Calculated properties

At the HSE level, Cd6S5Te (R3) (at 3 GPa) shows a volume change of -4.821 %.

At the r²SCAN+D3(BJ) level, C10H18Br2N4S2Sn (P-1) (-1.2% uniaxial strain along [010]) shows a σ (uniaxial, tension positive) of -0.278 GPa.

According to MACE-MPA-0 (machine-learned potential), Pd4Ag5 (Immm) (remark: without LO-TO splitting) has a maximum zone-center phonon frequency (no LO-TO splitting) of 159 1/cm.

According to HSE, Pt2Ti2MoWS12 (C2) (on the lattice of Pt2Sn2MoWS12) has a magnetic moment of 0.1 μ_B/atom.

At the GGA-PBEsol level, ZrRuSi (P-62m) shows a formation energy from the elements of -1.0 eV/atom.

According to SevenNet-l3i5 (machine-learned potential), Ti2MoCo6Ni3 (R3m) has a G_Hill of 59.10 GPa, a Young's modulus E in the Hill approximation of 160.8 GPa, an elastic stiffness c11 of 272.3 GPa, an elastic stiffness c12 of 158.0 GPa, an elastic stiffness c13 of 136.2 GPa and an elastic stiffness c33 of 318.2 GPa.

At the HSE level, CaBiPO6 (P312) shows a calculated energy gap of 3.3 eV.

At the LDA level, K2TaBr6 (Fm-3m) (-0.75% biaxial strain in the (001) plane) shows an electronic DOS in a window of about ±0.2 eV centered on the Fermi energy of 0.915 states/eV per atom.

At the GGA-PBEsol level, K2SnF6 (P-31m) shows a calculated Eg^dir of 5.446 eV.

At the r²SCAN+D3(BJ) level, VZrPt2S8 (P3m1) (at 0.5 GPa) shows a lattice parameter along the a axis of 3.525 angstrom, a c lattice constant of 21.21 angstrom, a density of 5.740 g/cm3, an average nearest-neighbor distance of 2.426 angstrom, a shortest V–neighbor distance in the first coordination shell of 2.411 angstrom and a maximum first-shell bond length around vanadium of 2.422 angstrom.

According to GGA-PBEsol, Cs2NaLi2Br5 (P1) (+1.5% uniaxial strain along [100]) has a lattice parameter along the a axis of 4.528 angstrom.

According to HSE, LaZrNbO6 (P-31c) (remark: doubtful) has an average electron effective mass of 1.87 m_0.